DFT results

AlInGa2Zn2O8 (Pm)
functional: GGA-PBE
remark: doubtful: it includes the strain energy of another functional's geometry
alloy formation enthalpy from the R3m parent compounds InGaZnO4 and AlGaZnO4: -10.01 meV atom⁻¹